Within HSE06, tetragonal YCuNiP2 (I-4m2, no. 119) is found to have a density of states within about 0.2 eV of the Fermi level of 0.203 states/eV per atom.

Within r2SCAN, MgFeF6 (R-3) (remark: doubtful: the average over energy may be far from the value at the Fermi level itself, and can even change the other way) is found to have a density of states within about 0.2 eV of the Fermi level of 0.611 states/eV per atom.

trigonal Zr3TiBi2P2 (P3m1, no. 156) was studied in LAK, where its density of states within about 0.2 eV of the Fermi level equals 0.300 states/eV per atom.

Within MS2, tetragonal LuPd2Si2 (I4/mmm, no. 139) is found to have a density of states within about 0.2 eV of the Fermi level of 0.501 states/eV per atom.